DFT results

BEEF-vdW run on A15 PtV₃, Ga on the Pt site, 1 in 8 finished: DOS within ~0.4 eV of EF = 1.178 states/eV per atom
HSE06 run on BiAuAs (P2₁3) finished: DOS within ~0.4 eV of EF = 0.378 states/eV per atom
BEEF-vdW run on CuPd₂V (Fmmm), Mn on the vanadium site, 1 in 8 finished: DOS within ~0.4 eV of EF = 0.778 states/eV per atom, spin polarization around the Fermi energy = -3.80 %, total spin moment ms of the cell = 2.556 μB, maximum local spin moment = 3.887 μB
LDA run on beta-U₂N₃, P on the N site (4-fold site), 1 in 18 finished: DOS within ~0.4 eV of EF = 1.476 states/eV per atom, spin polarization around the Fermi energy = 41.99 %, total spin moment ms of the cell = 15.88 μB, maximum local spin moment = 1.095 μB
PBEsol run on Ti3Ru4Al (Fmmm) finished: DOS within ~0.4 eV of EF = 0.443 states/eV per atom
r2SCAN+D3(BJ)-ATM run on HfZrVS6 (R3), neutral V-on-Hf antisite, 36-atom cell (remark: doubtful: the average over energy may be far from the value at the Fermi level itself, and can even change the other way) finished: DOS within ~0.4 eV of EF = 0.337 states/eV per atom
HSE06 run on La6CoZn2 (P-62m), neutral La vacancy (14-fold site), 27-atom cell finished: DOS within ~0.4 eV of EF = 0.885 states/eV per atom
r²SCAN run on AlGa₂Ni (P2₁/m) finished: DOS within ~0.4 eV of EF = 0.248 states/eV per atom